ScPt7 (Fm-3m) was studied in MVS, where its density of electronic states g(E) within roughly 0.4 eV on either side of the Fermi level equals 0.873 states/eV per atom. Within BLYP, Pd2Pt2Ca2P3 (100) (I-4m2) (8.2 Å thick film) (remark: doubtful: it includes the strain energy of another functional's geometry) is found to have a surface energy γ of 0.83 J/m^2. Within DFT-PBEsol, Ni3FeB2 (Fmm2) is found to have a volume of 8.6 Å3/atom. Within DFT-HSE06, CuY2O4 (110) (Cmce) (9.8 Å thick film) (remark: doubtful: it includes the strain energy of another functional's geometry) is found to have a surface energy γ of 1.47 J/m^2. SrBa3O4 (Cmmm) was studied in MACE-MPA-0 (machine-learned potential), where its K_0 equals 68 GPa. Within vdW-DF2, a (0001)-oriented film of Co3Nb (ca. 14 Å thick, outermost cobalt exchanged for copper) is found to have a workfunction of 5.05 eV. Ni2Pd2Pt2Fe4CoMn (Pm) was studied in MACE-MPA-0 (machine-learned potential), where its E_f equals -0.03 eV atom⁻¹. The point defect Vac(Ge) (q = 0) in WGeAs (C2/m) (36-atom cell, μ_i = μ_i(pure element)) was studied in DFT-r2SCAN, where its E_f equals 3.09 eV. V2UO6 (11-20) (P-31m) (4.9 Å thick film) was studied in PBEsol+SOC (remark: doubtful), where its density of electronic states g(E) within roughly 0.2 eV on either side of the Fermi level equals 0.689 states/eV per atom. Within DFT-PBEsol, Pt3RuZr4Ge4 (Pm) is found to have a density of electronic states g(E) within roughly 0.4 eV on either side of the Fermi level of 0.532 states/eV per atom and an enthalpy of mixing ΔH_mix from the Pnma end members ZrRuGe and ZrPtGe of 3.680 meV atom⁻¹. InZnScMg (110) (F-43m) (16.8 Å thick film) was studied in DFT-r2SCAN, where its nearest-neighbor distance averaged over all atoms equals 2.923 Å, its geometric slab thickness excluding atomic radii equals 15.21 Å and its closest atom–atom distance equals 2.837 Å. Within PET-OMAD-S (machine-learned potential), the point defect Si(Al) (site 3 of 4) in Al8YCa3 (P3m1) (1 out of 24) is found to have a substitution energy of -0.20 eV. Within DFT-r2SCAN, PdLa2O2 (I4/mmm) is found to have a volume of 20.7 Å3/atom. Within DFT-r2SCAN, WScN3 (P2_1/m) is found to have an E_f of -1.17 eV atom⁻¹. The point defect Vac(Ba) (q = 0) in Cr2ZnBaO8 (R-3) (48 atoms/cell) was studied in DFT-PBEsol, where its M_tot per cell equals 2 μ_B and its maximum spin magnetic moment on a single atom equals 0.109 μ_B. Within N12, Pd5Mo (10-10) (P-62m) (16.5 Å thick film) is found to have a density of electronic states g(E) within roughly 0.2 eV on either side of the Fermi level of 1.018 states/eV per atom.